DFT results

| Formula | Symmetry | Theory | Result |
|---|---|---|---|
| Zn$_4$SiO$_6$ | I$\bar{4}$2d, tetragonal | hybrid DFT (HSE06) | magnetic moment per atom 0.00 Bohr magnetons per atom |
| MoTc$_4$AlSi$_2$ | I4/mcm, tetragonal | DFT (r2SCAN) | D$_{calc}$ 8.64 g/cm3; E$_{coh}$ per atom 5.80 eV/atom; DOS at E$_F$ 0.808 per eV per atom |
| InGaAl3BiSb4 | R3m, rhombohedral | HSE06+D3 | mean atomic volume 29.5 A^3/atom |
| Li$_4$RhN$_2$ | P6$_3$/mmc, hexagonal | DFT (r2SCAN) | largest atomic magnetic moment 0.73 μB; saturation magnetic polarisation J$_s$ 0.00 T; unsigned degree of spin polarisation at E$_F$ 0.00 %; energy advantage of parallel spin alignment over the best alternative arrangement -90 meV per magnetic atom |